DFT results

CoAuCu in P3m1, +1% biaxial strain in the (11-20) plane
functional: LDA
magnetic moment: 0.54 μB/atom

rhombohedral Nb2Mn3Ge in R-3m
functional: HSE
magnetic moment: 1.97 μB/atom